Ga4CO4 (space group No. 82), under uniaxial strain of +0.5% in the [110] direction by B1WC -> theoretical band gap 3.38 eV
RhCu (space group No. 99) by DFT (LDA) -> theoretical band gap 0.00 eV